Computed values

Formula, Symmetry, Case, Method, Remark, Result
AlCu4, R-3m, "(10-11) face, film thickness 6.8 Å", r2SCAN, -, DOS near E_F (about ±0.2 eV) 0.305 states/eV per atom
Cu2Th, -, "(10-11) thin film, t ≈ 10 Å, outermost Cu atoms replaced with Zn", r2SCAN+SOC, -, DOS near E_F (about ±0.2 eV) 0.658 states/eV per atom
Au2SrAs2, P4/nmm, "(100) face, film thickness 4.5 Å", revPBE+D3(BJ), -, DOS near E_F (about ±0.2 eV) 0.434 states/eV per atom
Hg2K, Imma, -, PBE, -, DOS near E_F (about ±0.2 eV) 0.512 states/eV per atom
PtAs2, P-3m1, -, PBE, -, DOS near E_F (about ±0.2 eV) 0.460 states/eV per atom; average Fermi velocity 10.12 10⁵ m/s
GaZnNi2, P4/mmm, "(110) face, film thickness 6.1 Å", r2SCAN, -, DOS near E_F (about ±0.2 eV) 0.500 states/eV per atom
NiMnP, Pnma, "(010) face, film thickness 6.9 Å", PBE, -, DOS near E_F (about ±0.2 eV) 0.812 states/eV per atom; spin polarization P close to the Fermi level -17.74 %; maximum local spin moment 3.331 Bohr magnetons
PdNiAgIn2, P3m1, "(11-20) surface, 4.4 Å film", PBEsol, doubtful, DOS near E_F (about ±0.2 eV) 0.632 states/eV per atom
Nb2Se3, P21/m, "(010) face, film thickness 6.9 Å", PBE, -, DOS near E_F (about ±0.2 eV) 0.459 states/eV per atom
TiSbSe2Te2, Pm, -, PBE+D3(BJ), -, DOS near E_F (about ±0.2 eV) 0.377 states/eV per atom
Cs2NF, Imm2, -, PBEsol, -, DOS near E_F (about ±0.2 eV) 1.327 states/eV per atom; average Fermi velocity 1.839 10⁵ m/s
L10 PdFe, P4/mmm, "(110) face, film thickness 5.7 Å", PBEsol, -, DOS near E_F (about ±0.2 eV) 1.008 states/eV per atom; spin polarization P close to the Fermi level -64.70 %; maximum local spin moment 3.164 Bohr magnetons